InCaN (P4/nmm) by r2SCAN → ΔH_f -0.69 eV/atom
GdBiF6 (Amm2) by r2SCAN+SOC → spin part of the magnetisation 0.78 T
Al4Zn5Ag (C2/m) by r2SCAN → theoretical bandgap 0.00 eV
Y6GeAs2Se3 (C2/m) by r2SCAN → C11 173 GPa, C12 27.7 GPa, C13 31.2 GPa, C22 147 GPa, C23 63.9 GPa, C33 139 GPa